Formula, Space group, Functional, Remark, Result
Y₂NiPd, "P2₁/m, No. 11", r2SCAN, -, CIE L* 79; CIELAB a* 2; CIE b* 2; chroma C* 3
K₃Tl₂US₆, "P1̄, No. 2", r2SCAN+rVV10, -, energy above the convex hull 50 meV atom⁻¹; E_coh 3.82 eV atom⁻¹; theoretical density 4.88 g/cm3; formation enthalpy with spin-orbit coupling -1.152 eV atom⁻¹
Mg₄PuN₅, "I4/m, No. 87", r2SCAN, -, energy above the convex hull 0.0 meV atom⁻¹; E_coh 4.43 eV atom⁻¹; theoretical density 6.31 g/cm3; formation enthalpy with spin-orbit coupling -1.080 eV atom⁻¹
La₃NiSiS₇, "P1, No. 1", r2SCAN, -, "K/G 2.05; P-wave velocity V_P 4.94 km/s; shear-wave speed c_s 2.69 km/s; Debye-averaged speed of sound 3.00 km/s; Debye temperature (Θ_D) 315 K; κ_L,min 0.72 W/(m·K)"
In₄P₆N₁₂S, "Cm, No. 8", r2SCAN, -, effective mass of holes at 18° to the a-axis 1.1 m_0; m_h at 18° to the (001) plane normal 2.1 m_0; b-axis hole effective mass 4.4 m_0
AuP₂, "Cmmm, No. 65", r2SCAN, -, cell volume per atom 19.1 A^3/atom
Co₆NiRh, "P6̄m2, No. 187", r2SCAN, -, number of electrons in occupied 3d states per Co atom 7.7; mean energy of the filled cobalt 3d states measured from the Fermi level -2.72 eV; number of electrons in occupied 3d states per Ni atom 8.8; mean energy of the filled nickel 3d states measured from the Fermi level -2.21 eV; number of electrons in occupied 4d states per Rh atom 8.4; mean energy of the filled rhodium 4d states measured from the Fermi level -3.18 eV
SrAg₂GaSn, "Imm2, No. 44", r2SCAN, "metallic, and in good metals electrons carry most of the heat", "κ_e (Wiedemann–Franz, 300 K) 20 W/(m·K); K/G 2.63; P-wave velocity V_P 3.56 km/s; shear-wave speed c_s 1.79 km/s; Debye-averaged speed of sound 2.00 km/s; Debye temperature (Θ_D) 208 K; κ_L,min 0.48 W/(m·K)"